compound & case & theory & remark & result \\
\hline
2H-WSe$_{2}$ (P63/mmc) with a substitutional Br_Se density of 6.7×10²⁰ cm⁻³ (2.08% of the Se sublattice) & layered crystal in bulk form, neutral dopant superlattice, r2SCAN+rVV10 cell parameters of the undoped host, SOC excluded & r²SCAN on r²SCAN+rVV10 geometries & the same calculation in HSE06 missed its lab check & free-carrier optical mass for light polarised along c (rigid-band host, equal electron concentration) 0.534 m₀; free-carrier optical mass for light polarized perpendicular to c (rigid-band host, equal electron concentration) 0.593 m₀ \\
GaAlAs$_{2}$ (P-4m2) doped with silicon to 6.8×10²⁰ cm⁻³ (3.12% of the arsenic sites) & ordered alloy phase, periodic dopants in the neutral charge state, undoped r2SCAN lattice vectors, spin-orbit effects omitted & LAK on r²SCAN geometries & the same calculation in HSE06 missed its lab check & m*$_{opt}$ along c (rigid-band model of the undoped host at the same hole density) 0.498 m₀; optical effective mass in the plane normal to c of the pure host with the Fermi level rigidly shifted to give the same hole density 0.499 m₀ \\
InGaZnO$_{4}$ (R3m) with [W_Zn] = 4.9×10²⁰ cm⁻³ (4% of all Zn sites) & separate Ga and Zn layers, neutral dopants (periodic supercell), pristine r2SCAN lattice, site symmetry 3m, spin-orbit coupling excluded & LAK on r²SCAN geometries & the same calculation in HSE06 missed its lab check & free-carrier optical mass for light polarised along c (rigid-band host, equal electron concentration) 0.426 m₀; free-carrier optical mass for light polarized perpendicular to c (rigid-band host, equal electron concentration) 0.412 m₀ \\
InGaZnO4 (R3m) with Te on 11.1% of the In sites (1.4×10²¹ cm⁻³) & crystal with Ga and Zn in separate layers, periodic array of neutral dopants, at the undoped r2SCAN lattice, site symmetry m, no spin-orbit coupling & TASK on r²SCAN geometries & the same calculation in HSE06 missed its lab check; another form is close in energy, and other methods may prefer it & free-carrier optical mass for light polarised along c (rigid-band host, equal electron concentration) 0.557 m₀; free-carrier optical mass for light polarized perpendicular to c (rigid-band host, equal electron concentration) 0.444 m₀ \\
HfS2 (P-3m1) with Br on 1.04% of the S sites (3.1×10²⁰ cm⁻³) & bulk layered crystal, periodic array of neutral dopants, at the undoped r2SCAN+rVV10 lattice, no spin-orbit coupling & r²SCAN on r²SCAN+rVV10 geometries & the same calculation in HSE06 missed its lab check & free-carrier optical mass for light polarised along c (rigid-band host, equal electron concentration) 2.72 m₀; free-carrier optical mass for light polarized perpendicular to c (rigid-band host, equal electron concentration) 0.485 m₀ \\